C5H5Cl2Ru (C2/c); r2SCAN+rVV10 shifted to the HSE06 gap; static refractive index n(0) 2.03; electronic dielectric constant 4.10; 589 nm refractive index 2.18; birefringence Δn at long wavelengths 0.327; birefringence value (Δn) at λ = 589 nm 0.546; direct absorption edge (α = 1 μm⁻¹) 2.21 eV